## BaLi2SiSe4 in Ama2
HSEsol results
calculated E_g^dir: 3.63 eV
theoretical density: 4.09 g/cm3
energy relative to competing phases: 14 meV atom⁻¹
measured: BaLi2SiSe4 (tetragonal, I-42m): band gap 2.47 eV, density 4.16 g/cm³ (calculated from X-ray cell)

## BaLaCuSe3 in Cmcm
PBE results
volume per atom: 28.4 Å³/atom